DFT results

compound	space group	system	method	remark	surface formation energy [J/m²]
orthorhombic FeNiB₂	Pmn2₁	(100) facet, 6.1 Å slab	DFT-PBE	doubtful	2.98
rock-salt RbF	Fm-3m	(001) surface, 5.7 Å film	DFT (r2SCAN)	-	0.19
GaAl2P3	P3m1	(11-20) surface, 3.8 Å film	DFT-PBEsol	doubtful: it includes the strain energy of another functional's geometry	0.82
cubic ScB₁₂	-	(001) facet, 11.1 Å slab	DFT-PBEsol	-	3.97
HfTiO4	C2/m	(100) surface, 15.0 Å film	DFT-PBEsol	-	1.27
tetragonal Ca₂CuO₂Cl₂	I4/mmm	(100) facet, 9.6 Å slab	PET-OMat-S (machine-learned potential)	-	0.81
tetragonal MoGeSi	I4mm	(110) facet, 11.5 Å slab	PET-OMat-S (machine-learned potential)	-	1.66
Mn2Fe3	C2/m	(001) surface, 13.3 Å film	MEAM (force field)	-	2.06